Calculations on a neutral niobium antisite on the titanium site (Nb_Ti) in TaNb2TiC4 (P2/m, No. 10) (32-atom supercell, referenced to the pure elements) with DFT (r2SCAN) yield a defect formation energy of 0.9 eV.
With RPBE, we obtain for a neutral O interstitial in Nb3CP2 (R32) (24-atom cell, from the pure elements) (remark: doubtful: it includes the strain energy of another functional's geometry) a defect formation energy of -1.7 eV.
With PET-MAD-S 1.6 (machine-learned potential), we obtain for a neutral Li-on-Ti antisite in 1T-LiTiS2 (P-3m1) (36-atom cell, from the pure elements) a defect formation energy of 1.1 eV.
With optB88-vdW, we obtain for a neutral vacant silicon site (Va_Si) in ZnMgSiO4 (Imma, No. 74) (28-atom supercell, referenced to the pure elements) (remark: doubtful: it includes the strain energy of another functional's geometry) a defect formation energy of 12.3 eV.
With DFT (PBEsol), we obtain for a neutral vacant tin site (Va_Sn) (next to 6 S) in Pt2Sn2S7Se (P3m1, No. 156) (36-atom supercell, referenced to the pure elements) (remark: doubtful: it includes the strain energy of another functional's geometry) a defect formation energy of 4.8 eV.
Calculations on a neutral H interstitial in Fe2S3 (R-3c) (30-atom cell, Fe-rich) with MACE-MPA-0 (machine-learned potential) yield a defect formation energy of 0.6 eV.
With DFT (r2SCAN), we obtain for a neutral silicon antisite on the palladium site (Si_Pd) in PdPtSi (I-4m2, No. 119) (24-atom supercell, referenced to the pure elements) a defect formation energy of 2.1 eV.
Calculations on a neutral silver antisite on the lead site (Ag_Pb) in Pb2Ag5O6 (P-31m, No. 162) (26-atom supercell, referenced to the pure elements) with DFT (PBE) yield a defect formation energy of 2.9 eV.
With PET-MAD-S 1.6 (machine-learned potential), we obtain for a neutral N vacancy (site 2 of 2) in TiMoN (P31m) (27-atom cell, from the pure elements) a defect formation energy of 3.8 eV.
With MACE-MPA-0 (machine-learned potential), we obtain for a neutral vacant chlorine site (Va_Cl) (next to 2 Ag and 4 Na) in Ag3NaCl2Br2 (P4mm, No. 99) (32-atom supercell, referenced to the pure elements) a defect formation energy of 2.6 eV.
With PBEsol+D3(BJ), we obtain for a neutral vacant nitrogen site (Va_N) in rock-salt InN (Fm-3m, No. 225) (In-rich limit, 32-atom supercell) (remark: doubtful: it includes the strain energy of another functional's geometry) a defect formation energy of 1.5 eV.
With WC, we obtain for a neutral silicon interstitial (Si_i) in Ge3Si5 (Pm, No. 6) (Ge-rich limit, 32-atom supercell) (remark: doubtful: it includes the strain energy of another functional's geometry) a defect formation energy of 3.4 eV.